{"compound": "Ru3Rh", "space_group": "Pmmn", "method": "SevenNet-l3i5 (machine-learned potential)", "G_Hill [GPa]": 74.48, "VRH-averaged elastic modulus E [GPa]": 205.6}
{"compound": "Ag4B3C", "space_group": "P-6m2", "method": "SevenNet-0 (machine-learned potential)", "G_Hill [GPa]": 19.66, "VRH-averaged elastic modulus E [GPa]": 55.71, "maximum zone-centre vibrational frequency of the computational cell [cm-1]": 1434, "Poisson's ratio (Hill)": 0.417}